| Formula | System | Theory | Remark | Mean length of the stretching bonds [Å] | Cartesian force constant between the bond's two atoms (along the bond) [eV/Å²] | Hydrogen-bond length from H to Cl [Å] |
|---|---|---|---|---|---|---|
| amorphous SiO2 slab bearing 4.1 OH per square nanometer of surface | band of the O-H stretch of weakly hydrogen-bonded OH bonded to Hf and Si (one mode per cell) at the reacting site after the step (O)2HfCl2* + H2O → (O)2HfCl(OH)* + HCl (earlier: HfCl4 binds at O-H and loses Cl as HCl, then the grafted group loses Cl as HCl to another O-H), lateral cell size 1.5 nm² | r2SCAN+rVV10 | one small patch, and a learned potential made the glass; the product may have lower forms | 0.971 | 45.1 | 2.37 |